{"compound": "Sc6PN2S3", "space_group": "C2/m", "method": "r²SCAN", "interband part of Im ε(ω) at a photon energy of 3 eV": 4.6, "interband part of Im ε(ω) at a photon energy of 5 eV": 8.0}
{"compound": "NiCoMg", "space_group": "Amm2, #38", "method": "r²SCAN", "N(E_F) [per eV per atom]": 0.62}